Calculated properties

At the HSE06 on r2SCAN geometries level, an O atom (bonded to 1 In, 1 Ga and 2 Zn; 3.58 Å from the defect) at interstitial H (charge -1; as H on metal; nearest metals In at 1.7 Å, Ga at 1.9 Å, Zn at 2.9 Å, Ga at 3.0 Å and Ga at 3.2 Å) in amorphous oxide with a metal composition of In:Ga:Zn = 3:1:2 (remark: such values missed their lab check; a learned potential made the glass; usually not the lowest form at this charge) shows a quadrupole coupling C_Q of ¹⁷O of -3.11 MHz. According to DFT (r2SCAN), an O atom (bonded to 1 Ga and 3 Zn; 3.92 Å from the defect) at interstitial H (charge -1; as H on metal; nearest metals Ga at 1.7 Å, In at 2.3 Å, Ga at 2.5 Å, Ga at 2.6 Å and Zn at 3.1 Å) in amorphous InGaZnO$_{4}$ generated with a cooling rate of 270 K/ps (remark: such values missed their lab check; a learned potential made the glass; usually not the lowest form at this charge) has a quadrupole coupling C_Q of ¹⁷O of -2.85 MHz and a field-gradient asymmetry η of 0.66. According to LAK on r2SCAN geometries, an O atom (bonded to 1 Ga and 2 Zn; to 1 In, 1 Ga and 2 Zn without the defect; 3.68 Å from the defect) at interstitial H (charge +1; as a hydroxyl; nearest metals Zn at 2.3 Å, Zn at 2.4 Å, Zn at 2.8 Å, In at 2.9 Å and Zn at 2.9 Å) in amorphous oxide with a metal composition of In:Ga:Zn = 4:2:3 (remark: such values missed their lab check; a learned potential made the glass) has a quadrupole coupling C_Q of ¹⁷O of 4.49 MHz. According to HSE06 on r2SCAN geometries, an O atom (bonded to 4 In at 2.14 to 2.51 Å) in amorphous form of In$_{2}$O$_{3}$ (no defects, quench #2) (remark: such values missed their lab check; a learned potential made the glass) has a quadrupole coupling C_Q of ¹⁷O of 3.20 MHz. According to LAK on r2SCAN geometries, an O atom (bonded to 3 In and 1 Ga; 3.80 Å from the defect) at an O vacancy (charge 0; the missing O was bonded to 3 In; nearest metals In at 1.7 Å, In at 2.0 Å, In at 2.1 Å, In at 3.7 Å and In at 3.7 Å) in amorphous In-Ga oxide (In:Ga = 3:1) (remark: such values missed their lab check; a learned potential made the glass; the structure isn't a minimum in HSE06; it may ionize in a larger cell) has a quadrupole coupling C_Q of ¹⁷O of 2.40 MHz. At the DFT (r2SCAN) level, an O atom (bonded to 1 Ga and 3 Zn; 2.94 Å from the defect) at interstitial H (charge -1; as H on metal; nearest metals Zn at 1.7 Å, Zn at 1.8 Å, Zn at 2.7 Å, Zn at 3.1 Å and Zn at 3.2 Å) in amorphous In-Ga-Zn oxide (In:Ga:Zn = 5:1:6) (remark: such values missed their lab check; a learned potential made the glass; usually not the lowest form at this charge) shows a quadrupole coupling C_Q of ¹⁷O of -3.55 MHz and a field-gradient asymmetry η of 0.23. At the LAK on r2SCAN geometries level, an O atom (bonded to 3 Ga; 3.63 Å from the defect) at an O vacancy (charge +2; the missing O was bonded to 3 In and 1 Ga; nearest metals Ga at 2.1 Å, In at 2.4 Å, In at 2.6 Å, Ga at 3.2 Å and In at 3.3 Å) in a-InGaO (In:Ga = 2:1) (remark: such values missed their lab check; a learned potential made the glass) shows a quadrupole coupling C_Q of ¹⁷O of 5.72 MHz. According to DFT (r2SCAN), an O atom (bonded to 1 In and 3 Zn at 1.91 to 2.23 Å) in a-InZnO (In:Zn = 1:1) (no defects, quench #4) (remark: such values missed their lab check; a learned potential made the glass) has a quadrupole coupling C_Q of ¹⁷O of 2.97 MHz and a field-gradient asymmetry η of 0.24. According to DFT (r2SCAN), an O atom (bonded to 4 Zn; to 3 Zn without the defect; 3.11 Å from the defect) at an O vacancy holding two H (charge 0; as two H on metals; the missing O was bonded to 1 Ga and 3 Zn; nearest metals Zn at 2.0 Å, Zn at 2.1 Å, Ga at 2.6 Å, Zn at 2.8 Å and Zn at 3.3 Å) in amorphous oxide with a metal composition of In:Ga:Zn = 1:3:6 (remark: such values missed their lab check; a learned potential made the glass) has a quadrupole coupling C_Q of ¹⁷O of -2.91 MHz and a field-gradient asymmetry η of 0.86. According to LAK on r2SCAN geometries, an O atom (bonded to 3 In and 1 Ga; 3.81 Å from the defect) at interstitial H (charge -1; as H on metal; nearest metals Zn at 1.7 Å, In at 1.9 Å, Zn at 2.7 Å, Ga at 2.9 Å and Zn at 3.4 Å) in amorphous oxide with a metal composition of In:Ga:Zn = 1:1:2 (remark: such values missed their lab check; a learned potential made the glass; usually not the lowest form at this charge; includes a lasting rearrangement of the glass; the sign means little, as η is near 1) has a quadrupole coupling C_Q of ¹⁷O of -1.47 MHz. At the HSE06 on r2SCAN geometries level, an O atom (bonded to 2 In, 1 Ga and 1 Zn at 1.92 to 2.29 Å) in amorphous oxide with a metal composition of In:Ga:Zn = 1:2:1 (no defects, quench #4) (remark: such values missed their lab check; a learned potential made the glass) shows a quadrupole coupling C_Q of ¹⁷O of 2.79 MHz. At the HSE06 on r2SCAN geometries level, an O atom (bonded to 2 Ga and 2 Zn; 3.65 Å from the defect) at interstitial H (charge +1; as a hydroxyl; nearest metals Ga at 2.3 Å, Zn at 2.5 Å, In at 2.5 Å, Ga at 2.6 Å and Zn at 2.9 Å) in amorphous In-Ga-Zn oxide (In:Ga:Zn = 2:1:2) (remark: such values missed their lab check; a learned potential made the glass) shows a quadrupole coupling C_Q of ¹⁷O of 3.97 MHz.